Computed values

HSE06 predicts that CsRb<sub>2</sub>KF<sub>4</sub> (Imm2, orthorhombic) has a calculated band gap of 6.7 eV.